Calculated properties

compound, symmetry, system, functional, remark, result
NaBiZr2O6, "C2/m, No. 12", "Na_i^{0}, periodic cell with 30 atoms", AM05, -, total spin magnetic moment of the cell 1 Bohr magnetons; maximum local spin moment 0.427 Bohr magnetons
CuC3NH4I, -, "N_C^{0} (next to 1 H) in a sheet, periodic cell with 40 atoms", r²SCAN+rVV10, doubtful, conduction band minimum below the vacuum level 3.31 eV
In3Al3P5Sb, Cm, "neutral Sb-on-In antisite (site 1 of 3), 36-atom cell, from the pure elements", HSE06, doubtful: it includes the strain energy of another functional's geometry, formation energy 2.10 eV
BaGeOsO6, "P312, No. 149", -, TASK, -, calculated largest E_g near the Fermi energy 1.392 eV; calculated occupied-unoccupied gap 0.320 eV
SrYPt2P2, "P-3m1, No. 164", "(11-20) facet, 4.1 Å thick film", HISS, -, density of states N(E) averaged over approximately E_F ± 0.2 eV 0.241 states/eV per atom
Cu2TeBr6, "R-3, No. 148", -, rVV10, -, enthalpy of formation -0.57 eV per atom
Zr4Zn2In5, "P2/m, No. 10", -, SOGGA11, -, enthalpy of formation -0.33 eV per atom
PtAuSn4, "P4/mmm, No. 123", "(101) facet, 15.2 Å thick film", N12, doubtful, density of states N(E) averaged over approximately E_F ± 0.2 eV 0.465 states/eV per atom
Hf2Se3Te, "Pm, No. 6", "freestanding sheet, 1L", HSE06+D3, -, cleavage energy 0.24 J/m^2
Pd5Au4Ag2, "P-1, No. 2", "(010) facet, 14.5 Å thick film", PBEsol, -, WF 5.11 eV
Hf2TiS2Se4, "P-3m1, No. 164", -, optB88-vdW, "doubtful: the average over energy may be far from the value at the Fermi level itself, and can even change the other way", density of states N(E) averaged over approximately E_F ± 0.4 eV 0.288 states/eV per atom
GaAlTeS, "P3m1, No. 156", "Bi_Te, sublattice concentration 1/9", r²SCAN+rVV10, -, substitution energy 1.58 eV
Ba2ScZrO6, "Fm-3m, No. 225", "S_O, sublattice concentration 1/18", r2SCAN, -, average distance from the dopant site to its 2 nearest neighbors 2.428 Å; relative variation of the volume per atom 3.760 %
ZrBrCl, -, "neutral Br-on-Cl antisite in a sheet, 36-atom cell", SCAN+rVV10, doubtful, conduction band minimum below the vacuum level 3.01 eV
Ag6InGa8, "R-3, No. 148", "V_Ag^{0}, vs. pure elements, 30 atoms/cell", vdW-DF-cx, doubtful: it includes the strain energy of another functional's geometry, formation energy 0.51 eV
Hf2Zr2N3, "C2/m, No. 12", -, r2SCAN, -, lattice parameter a 10.78 Å; cell length b 3.247 Å; unit-cell parameter c 5.536 Å; density 10.19 g/cm^3; average nearest-neighbor distance 2.227 Å; conventional unit-cell parameter β 102.1 °
Ag4Cu, "P4/mmm, No. 123", "(101) facet, 8.4 Å thick film", vdW-DF3-opt1, doubtful: it includes the strain energy of another functional's geometry, surface energy per unit area 1.30 J/m^2
La5Ir2Zn5, -, "(100) film, about 12 Å thick (on the ordered crystal's own axes), with Sm for the outermost La", PBEsol, -, net spin moment 0.53 Bohr magnetons per atom
Ca2HgBr6, "C2/m, No. 12", "freestanding sheet, 3L", HSE06+D3(BJ), -, IP 7.87 eV
Ru3GaAl2, "Cmmm, No. 65", -, PBEsol, without LO-TO splitting, top zone-centre optical mode 344 cm-1
MnZnF4, "Pnc2, No. 30", -, r²SCAN0, not the ground state, calculated largest E_g near the Fermi energy 5.096 eV; calculated occupied-unoccupied gap 5.096 eV; maximum local spin moment 4.472 Bohr magnetons
Bi4As2S3, "P-3m1, No. 164", -, DD-RSH-CAM+SOC, -, calculated occupied-unoccupied gap 0.072 eV
Cr3GaHfSe8, "R3m, No. 160", "V_Se^{0} (next to 2 Cr and 1 Hf), vs. pure elements, 26 atoms/cell", MACE-MPA-0 (machine-learned potential), -, formation energy 2.30 eV
delta-NbNi3, -, "(001) facet, 13.5 Å thick film", HSE06, -, WF 4.26 eV